Calculated properties

Task: estimate the RPBE//rev-vdW-DF2 result for the reaction Ru(dmbd)(CO)3* + O* → Ru(CH3C(CH)C(CH2)CH3)(CO)3* + OH* on Ru(10-15) precovered with 5.9 O per nm² (1.69 nm² cell, dmbd: 2,3-dimethylbutadiene) (remark: the layer rearranges into a higher form than its reference, and a lower one may exist; the search may have missed a lower arrangement of the layer; the clean surface was searched harder than the layer; only an estimate, as no saddle converged; it binds differently on the clean surface; the clean surface's cell may differ in width).
Answer: coverage-induced shift of the transition-state energy from its clean-surface value, both relative to the gas phase 3.03 eV

Task: estimate the rev-vdW-DF2 result for HI* → H* + I* on PF₃-precovered Mo(110) (3.6 PF₃/nm²) (surface cell area 1.12 nm²) (remark: this method missed its lab check on clean surfaces' barriers; the clean surface was searched harder than the layer; the saddle is mainly another motion than the bond's breaking; the clean surface's value is doubtful).
Answer: coverage-induced shift of the transition-state energy from its clean-surface value, both relative to the gas phase -0.10 eV